| Formula | Symmetry | Theory | Result |
|---|---|---|---|
| BaPtCu2 | R3m | r²SCAN | ħω_p (intraband, unscreened) 4.78 eV; minimum Drude plasma frequency over polarization directions 2.88 eV; lowest volume plasmon energy Ep 6.52 eV; −ε1/ε2 at 633 nm 0.02; fraction of incident sunlight absorbed by an opaque specimen 46 %; luminous transmittance of a 10 nm thick film 39 % |
| Y6GeP2Se3 | C2/m | r²SCAN | ħω_p (intraband, unscreened) 4.08 eV; minimum Drude plasma frequency over polarization directions 3.71 eV; lowest volume plasmon energy Ep 16.48 eV; fraction of incident sunlight absorbed by an opaque specimen 63 %; luminous transmittance of a 10 nm thick film 55 %; width of the hyperbolic region 0.00 eV |
| Zr3Ir2Zn intermetallic | Pmma | r²SCAN | ħω_p (intraband, unscreened) 2.99 eV; minimum Drude plasma frequency over polarization directions 2.52 eV; lowest volume plasmon energy Ep 13.95 eV; fraction of incident sunlight absorbed by an opaque specimen 44 %; luminous transmittance of a 10 nm thick film 19 %; width of the hyperbolic region 0.00 eV |
| Y2RuIr intermetallic | P4/mmm | r²SCAN | ħω_p (intraband, unscreened) 5.79 eV; minimum Drude plasma frequency over polarization directions 5.73 eV; lowest volume plasmon energy Ep 11.53 eV; −ε1/ε2 at 633 nm 0.38; fraction of incident sunlight absorbed by an opaque specimen 38 %; luminous transmittance of a 10 nm thick film 40 % |